First-principles data

According to r2SCAN meta-GGA, tetragonal GdIr2Ga2 [P4/nmm] has a formation energy of -0.79 eV/atom.
According to DFT (PBE), orthorhombic dysprosium sesquiselenide [Pnma] has a formation energy of -1.87 eV/atom. When Dy2Se3 (phase not stated) is measured, the formation enthalpy is -964 kJ/mol (direct synthesis calorimetry).
According to r2SCAN+rVV10, orthorhombic Rb2MnSe2 [Ibam] has a formation energy of -1.28 eV/atom.
According to r2SCAN meta-GGA, orthorhombic dipotassium dicarbonate [Pmc2_1] has a formation energy of -1.75 eV/atom.